First-principles data

* ScTiAg4 in P4/mmm, tetragonal: r2SCAN states at the Fermi level 0.35 per eV per atom